ordered GaTe0.375Se0.625 (Pm), neutral Se antisite on the Te site (site 2 of 3), supercell size: 32 atoms / rev-vdW-DF2 / calculated max. energy gap near E_F: 0.465 eV / calculated ε(lowest unoccupied) − ε(highest occupied): 0.465 eV
NbW2Mo5 (I4/mmm), neutral W vacancy, 32-atom cell / r2SCAN / N(E) within ~0.4 eV of E_F: 0.582 states/eV per atom
ordered In0.4Al0.6P (R3m), (11-20) surface plane, t_film = 4.0 Å / optB88-vdW (remark: doubtful: it includes the strain energy of another functional's geometry) / surface energy: 0.74 J m⁻²
NbNi2Te2Se (P21/m) / HSE06+D3(BJ) / N(E) within ~0.4 eV of E_F: 0.292 states/eV per atom
LaYIrZn (F-43m), substitutional Ba on the La site, on 1 of 8 sublattice sites / PBEsol (remark: doubtful) / ΔE_sub: 1.27 eV
La2Fe3 (P-3m1), (10-10) surface plane, t_film = 10.5 Å / HISS / N(E) within ~0.2 eV of E_F: 0.384 states/eV per atom / spin polarization near E_F: -5.26 % / largest single-site spin moment (m_max): 2.852 Bohr magnetons
Sr2IrAuIn4 (Amm2), neutral Au vacancy, 32-atom cell, chemical potentials of the pure elements / r2SCAN+D3(BJ)+SOC (remark: doubtful: it includes the strain energy of another functional's geometry) / ΔE_f: 1.75 eV
SrCa2Au3 (P4/mmm), (101) surface, 3.4 Å film / HSE06 / calculated energy band gap: 0.00 eV